DFT results

With dielectric-dependent range-separated hybrid r2SCAN, we obtain for S-site O in free-standing 1T-HfS$_2$ single layer an equilibrium charge state at midgap of 0.00 e and a single stable charge state of 0.00 e.